Simulation summary

tetragonal MoSi₂ (space group I4/mmm), (001) cleavage through a layer of substitutional Ti on Mo sites, C11b structure, Ti sheet of 2.44 nm⁻² or 1 per 4 primitive surface cells, uncharged cell, fracture plane between atomic layers spaced 1.33 Å, Si outermost on each face
functional: DFT (r2SCAN)
rigid decohesion energy at an opening of 2.2 Å: 4.483 J m⁻²
decohesion energy for complete rigid separation: 4.844 J m⁻²

cubic Rh (space group Fm3̄m), (111) cleavage through a layer of substitutional Co on Rh sites, 4.0 Co atoms/nm² (1 per 4 primitive surface cells), charge-neutral supercell, cleaved between atomic layers 2.19 Å apart
functional: DFT (r2SCAN)
remark: r2SCAN probably overstates the clean faces' magnetism
rigid decohesion energy at an opening of 0.25 Å: 0.447 J m⁻²
rigid decohesion energy at an opening of 0.45 Å: 1.088 J m⁻²
rigid decohesion energy at an opening of 0.65 Å: 1.760 J m⁻²
rigid decohesion energy at an opening of 0.9 Å: 2.465 J m⁻²
rigid decohesion energy at an opening of 1.4 Å: 3.498 J m⁻²
rigid decohesion energy at an opening of 2.2 Å: 4.222 J m⁻²

hexagonal Y (space group P6₃/mmc), (011̄2) cleavage, fracture between adjacent planes of atoms initially 1.42 Å apart
functional: DFT (r2SCAN)
remark: a lower, probably false magnetic state was set aside
rigid decohesion energy at an opening of 0.15 Å: 0.025 J m⁻²
rigid decohesion energy at an opening of 0.3 Å: 0.093 J m⁻²
rigid decohesion energy at an opening of 0.45 Å: 0.189 J m⁻²
rigid decohesion energy at an opening of 0.6 Å: 0.305 J m⁻²
rigid decohesion energy at an opening of 0.8 Å: 0.475 J m⁻²
rigid decohesion energy at an opening of 1 Å: 0.651 J m⁻²

cubic Cu (space group Fm3̄m), (100) cleavage through a layer of substitutional La on Cu sites, 3.92 La atoms/nm² (1 per 4 primitive surface cells), charge-neutral supercell, cleaved between atomic layers 1.79 Å apart
functional: DFT (r2SCAN)
rigid decohesion energy at an opening of 0.25 Å: 0.168 J m⁻²
rigid decohesion energy at an opening of 0.45 Å: 0.438 J m⁻²
rigid decohesion energy at an opening of 0.65 Å: 0.752 J m⁻²
rigid decohesion energy at an opening of 0.9 Å: 1.139 J m⁻²
rigid decohesion energy at an opening of 1.4 Å: 1.756 J m⁻²
rigid decohesion energy at an opening of 2.2 Å: 2.283 J m⁻²

monoclinic Ga₂O₃ (space group C2/m), (101) cleavage, prototype: β-Ga2O3, cell: b < c < a, beta = 104°, cut: corrugated, interlock: 1.27 Å, termination: Ga/Ga
functional: DFT (r2SCAN)
remark: this cut was chosen for its relaxed work, and a flat one may break fewer bonds
rigid decohesion energy at an opening of 1.4 Å: 4.575 J m⁻²
rigid decohesion energy at an opening of 1.9 Å: 5.232 J m⁻²
rigid decohesion energy at an opening of 2.6 Å: 5.599 J m⁻²
rigid decohesion energy at an opening of 3.6 Å: 5.724 J m⁻²
decohesion energy for complete rigid separation: 5.745 J m⁻²

cubic CoSi₂ (space group Fm3̄m), (111) cleavage through a layer of substitutional C on Si sites, fluorite-type structure, 2.05 C per nm² (1 per 4 primitive surface cells), charge-neutral cell, cleaved between atomic planes 1.53 Å apart, Si-terminated on both sides
functional: DFT (r2SCAN)
remark: r2SCAN probably overstates the clean faces' magnetism
rigid decohesion energy at an opening of 0.25 Å: 0.418 J m⁻²
rigid decohesion energy at an opening of 0.45 Å: 1.014 J m⁻²
rigid decohesion energy at an opening of 0.65 Å: 1.617 J m⁻²
rigid decohesion energy at an opening of 0.9 Å: 2.238 J m⁻²
rigid decohesion energy at an opening of 1.4 Å: 2.987 J m⁻²
rigid decohesion energy at an opening of 2.2 Å: 3.386 J m⁻²

tetragonal NbP (space group I4₁md), (001) cleavage, NbAs-type, cleaved between atomic layers 1.91 Å apart to give Nb- and P-terminated surfaces
functional: DFT (r2SCAN)
remark: r2SCAN probably overstates the clean faces' magnetism
rigid decohesion energy at an opening of 0.15 Å: 0.138 J m⁻²
rigid decohesion energy at an opening of 0.3 Å: 0.482 J m⁻²
rigid decohesion energy at an opening of 0.45 Å: 0.937 J m⁻²
rigid decohesion energy at an opening of 0.6 Å: 1.431 J m⁻²
rigid decohesion energy at an opening of 0.8 Å: 2.080 J m⁻²
rigid decohesion energy at an opening of 1.05 Å: 2.805 J m⁻²

hexagonal Zr (space group P6₃/mmc), (0001) cleavage, fracture between adjacent planes of atoms initially 2.58 Å apart
functional: DFT (r2SCAN)
remark: r2SCAN probably overstates the clean faces' magnetism
rigid decohesion energy at an opening of 1.05 Å: 1.405 J m⁻²
rigid decohesion energy at an opening of 1.4 Å: 2.005 J m⁻²
rigid decohesion energy at an opening of 1.9 Å: 2.650 J m⁻²
rigid decohesion energy at an opening of 2.6 Å: 3.181 J m⁻²
rigid decohesion energy at an opening of 3.6 Å: 3.470 J m⁻²
decohesion energy for complete rigid separation: 3.531 J m⁻²

cubic Au (space group Fm3̄m), (111) cleavage through a layer of substitutional Ni on Au sites, 3.39 Ni atoms/nm² (1 per 4 primitive surface cells), charge-neutral supercell, cleaved between atomic layers 2.38 Å apart
functional: DFT (r2SCAN)
rigid decohesion energy at an opening of 0.25 Å: 0.211 J m⁻²
rigid decohesion energy at an opening of 0.45 Å: 0.513 J m⁻²
rigid decohesion energy at an opening of 0.65 Å: 0.822 J m⁻²
rigid decohesion energy at an opening of 0.9 Å: 1.159 J m⁻²
rigid decohesion energy at an opening of 1.4 Å: 1.625 J m⁻²
rigid decohesion energy at an opening of 2.2 Å: 1.973 J m⁻²

tetragonal BaTiO₃ (space group P4mm), (001) cleavage, tetragonal perovskite, cut across a 1.97 Å interlayer spacing, O outermost on one fracture surface and Ba on the other
functional: DFT (r2SCAN)
remark: in r2SCAN the structure is unstable, or nearly so, even before it's strained; may depend on the slab's thickness
decohesion energy for complete rigid separation: 3.098 J m⁻²

trigonal Pd₂Al₃ (space group P3̄m1), (112̄0) cleavage, Ni2Al3-type, both surfaces terminated by Pd and Al, cut at an interlayer spacing of 2.11 Å
functional: DFT (r2SCAN)
rigid decohesion energy at an opening of 1.4 Å: 2.252 J m⁻²
rigid decohesion energy at an opening of 1.9 Å: 2.711 J m⁻²
rigid decohesion energy at an opening of 2.6 Å: 2.986 J m⁻²
rigid decohesion energy at an opening of 3.6 Å: 3.089 J m⁻²
decohesion energy for complete rigid separation: 3.110 J m⁻²

HfO2 (space group P42/nmc), cleavage on the (100) plane, tetragonal structure, cut between atomic planes 1.79 Å apart, with Hf and O outermost on both sides
functional: DFT (r2SCAN)
rigid decohesion energy at an opening of 0.15 Å: 0.190 J m⁻²
rigid decohesion energy at an opening of 0.3 Å: 0.622 J m⁻²
rigid decohesion energy at an opening of 0.45 Å: 1.151 J m⁻²
rigid decohesion energy at an opening of 0.6 Å: 1.693 J m⁻²
rigid decohesion energy at an opening of 0.8 Å: 2.362 J m⁻²
rigid decohesion energy at an opening of 1.05 Å: 3.061 J m⁻²